DFT results

1. Al5WNbTi (space group P4/mmm), Fe substituting for W, 1 in 4: DFT-r2SCAN density of states within about 0.4 eV of the Fermi level 0.433 states/eV per atom, spin polarisation near the Fermi level -1.35 %, net spin moment of the cell 3.971 μB, largest spin moment on one atom 3.032 μB
2. AlGa2N2As (space group Pm), neutral antisite Al on the Ga sublattice (site 3 of 4), 24-atom cell: DFT-PBEsol density of states within about 0.4 eV of the Fermi level 0.096 states/eV per atom
3. RhIrHfSc (space group F-43m), Ni substituting for Rh, 1 in 8: DFT-PBEsol density of states within about 0.4 eV of the Fermi level 0.623 states/eV per atom
4. Pd6MnHf (space group P63/mmc), vanadium substituting for Mn, 1 in 4: DFT-PBEsol density of states within about 0.4 eV of the Fermi level 0.590 states/eV per atom, spin polarisation near the Fermi level 24.44 %, net spin moment of the cell 12.29 μB, largest spin moment on one atom 3.943 μB
5. L12 TiPd3 (space group Pm-3m), Ga substituting for Ti, 1 in 8: DFT-PBEsol (remark: doubtful) density of states within about 0.4 eV of the Fermi level 0.302 states/eV per atom
6. Pt9Pd3La2Sb2 (space group I4/mmm): DFT-r2SCAN density of states within about 0.4 eV of the Fermi level 0.352 states/eV per atom, energy of mixing from LaPd6Sb and LaPt6Sb in the P4/mmm structure -27.28 meV/atom
7. Zn2Pd9Pt (space group P4/mmm), neutral antisite Pt on the Zn sublattice, 48-atom cell: HSEsol density of states within about 0.4 eV of the Fermi level 0.822 states/eV per atom
8. NbTaTi2C4 (space group P4mm): optB88-vdW density of states within about 0.4 eV of the Fermi level 0.289 states/eV per atom